DFT results

formula & system & functional & remark & segregation energy from the same defect in bulk MoSi2 (negative if bound) [eV] \\
\hline
diffusion of the interstitial B along the coincidence interface of tetragonal MoSi2(110) with Ti-terminated TiN(111) & near-coincidence 4:9 cell, rotated through 0.1°, TiN layer under 0.9% and 0.6% in-plane strain & DFT (PBEsol) & the same calculation in r2SCAN missed its lab check; an idealized interface & -1.48 \\